First-principles data

a-SiO$_2$ slab carrying 1.4 free OH per nm² of surface, etch step (*O)Si(OH)3 + H2O(g) + H2O(g) → *OH + H2O(g) + Si(OH)4(g) (H2O breaking the last Si-O back bond, with a second H2O as the proton's relay; once the site has reacted with 2 H2O), reaction site: Si, initial bonds to O: 1.62, 1.62, 1.63 and 1.64 Å, bond broken: 1.64 Å, cell area: 1.45 nm² by transition-state theory on HSE06-D3(BJ)//r²SCAN+rVV10 with a ωB97M-V cluster correction (remark: r2SCAN+rVV10 missed its lab check on barriers; a higher saddle may lie on the way; one patch of a glass that a learned potential made; one site of one small amorphous model; the products lie above the transition state; the surface is metastable, as it has a lower form) => log10 of the rate constant of crossing the barrier in s⁻¹ (from the adsorbed state, 25 °C) -7.7, log10 of the rate constant of crossing the barrier in s⁻¹ (from the adsorbed state, 250 °C) 0.6, log10 of the rate constant of crossing the barrier in s⁻¹ (from the adsorbed state, 600 °C) 5.0
H-terminated Ge(110) (one H per surface Ge atom), etch step (*Ge)(*GeH)Ge(OH)2 + H2O(g) + NH3(g) → (*Ge)Ge(OH)3 + *GeH2 + NH3(g) (H2O breaking the Ge-Ge chain bond, with NH3 as the proton's relay; once the site has reacted with 1 H2O), cell area 1.36 nm² by transition-state theory on r²SCAN+rVV10 (remark: this method missed its lab check on barriers) => log10 of the rate constant of crossing the barrier in s⁻¹ (from the adsorbed state, 25 °C) -13.3, log10 of the rate constant of crossing the barrier in s⁻¹ (from the adsorbed state, 250 °C) -2.4, log10 of the rate constant of crossing the barrier in s⁻¹ (from the adsorbed state, 600 °C) 3.4
(0001) surface of β-Si$_3$N$_4$ covered with NH$_2$ (6.0 nm⁻²) and NH (6.0 nm⁻²), reaction N-AlMe(NH2)* + NH3 → N-Al(NH2)2* + CH4 (co-reactant's ligand exchange; following N-H* + AlMe3 → N-AlMe2* + CH4 and then N-AlMe2* + NH3 → N-AlMe(NH2)* + CH4; the grafted Al is bonded to one N and two NH2 of the surface), cell area 1.50 nm² by transition-state theory on HSE06-D3(BJ)//r²SCAN+rVV10 (remark: r2SCAN+rVV10 missed its lab check on barriers) => log10 of the rate constant of crossing the barrier in s⁻¹ (from the adsorbed state, 300 °C) -1.8, log10 of the rate constant of crossing the barrier in s⁻¹ (from the adsorbed state, 400 °C) 0.2